Computed values

| Compound | Space group | System | Theory | Remark | Substitution energy E_sub [eV] |
|---|---|---|---|---|---|
| tetragonal Cu5AgP | P4/mmm | O_P, 1 of 4 replaced | vdW-DF2 | doubtful: it includes the strain energy of another functional's geometry | -0.9 |
| laitakarite (Bi4Se3) | R-3m | Ag_Bi (3-fold site), 1 of 16 replaced | r²SCAN+rVV10+SOC | doubtful: it includes the strain energy of another functional's geometry | 1.2 |
| corundum-type In2O3 | R-3c | Ca_In, 1 of 16 replaced | HSE06 | doubtful: it includes the strain energy of another functional's geometry | 0.0 |
| monoclinic MgSc2CSn | P2/m | Ca_Mg, 1 of 6 replaced | LDA | doubtful: it includes the strain energy of another functional's geometry | -0.1 |
| trigonal Cs2TeO3 | P3 | Sb_Te, 1 of 6 replaced | r2SCAN | - | 0.9 |
| tetragonal Al2CuPt2MnTi2 | P-4m2 | Si_Al, 1 of 8 replaced | MACE-MPA-0 (machine-learned potential) | - | 0.6 |
| tetragonal ordered TaW0.8Mo0.2 | P4/mmm | Mn_Ta (site 3 of 3), 1 of 20 replaced | MACE-MPA-0 (machine-learned potential) | - | 0.9 |
| hexagonal AuMg3 | P63cm | Cu_Au, 1 of 6 replaced | TM | doubtful: it includes the strain energy of another functional's geometry | 1.3 |
| monoclinic Al5NAs3Sb | Cm | Si_As (site 1 of 3), 1 of 18 replaced | LDA | doubtful: it includes the strain energy of another functional's geometry | 1.6 |
| rhombohedral PdCr3N | R-3m | Ni_Pd, 1 of 7 replaced | r2SCAN | doubtful: it includes the strain energy of another functional's geometry | -1.3 |
| hexagonal SiO2 | P6322 | Pb_Si, 1 of 12 replaced | r²SCAN+rVV10 | doubtful: the cell isn't fully relaxed | 7.9 |
| orthorhombic Pt3TaCa2Si4 | C222 | Ni_Pt (4-fold site), 1 of 9 replaced | PBEsol | - | 1.2 |
| tetragonal PtS | P42/m | Ca_Pt (site 1 of 3), 1 of 16 replaced | r²SCAN+rVV10 | - | -1.9 |
| monoclinic As2SSe2 | C2/m | Cd_As (6-fold site), 1 of 12 replaced | rVV10 | - | -0.3 |
| Zn2TiO4 | P4322 | V substituting for Ti, 1 in 4 | HSE06 | doubtful: it includes the strain energy of another functional's geometry | 1.9 |
| monoclinic Lu2SiO5 | P21/c | Na_Lu (site 2 of 2), 1 of 8 replaced | mBEEF | doubtful: it includes the strain energy of another functional's geometry | 9.1 |
| orthorhombic LaBa3Te4 | Cmmm | K_Ba (site 1 of 2), 1 of 12 replaced | r²SCAN+D3(BJ)-ATM+SOC | doubtful: it includes the strain energy of another functional's geometry | 0.7 |
| Heusler ScPd2In | Fm-3m | Ni substituting for Pd, 1 in 16 | HSE06 | - | 1.2 |
| orthorhombic TiHf2GeO8 | Pmmm | In_Ti, 1 of 4 replaced | HSE06 | doubtful: it includes the strain energy of another functional's geometry | 7.7 |
| tetragonal Pt8Sc2As | P4/mmm | P_As, 1 of 4 replaced | r2SCAN | - | -0.6 |
| V2Ir9Zn | P4/mmm | Cr substituting for V, 1 in 8 | HSE06 | - | 2.6 |
| cubic perovskite FeBaO3 | - | Sn_Fe, 1 of 8 replaced | r²SCAN+rVV10 | doubtful | -1.0 |
| β-Nb2C | P-31m | In substituting for Nb, 1 in 18 | PET-MAD-S 1.6 (machine-learned potential) | - | 2.7 |
| 2H delafossite AlCuO2 | - | Sc_Cu, 1 of 8 replaced | PBEsol | - | -1.1 |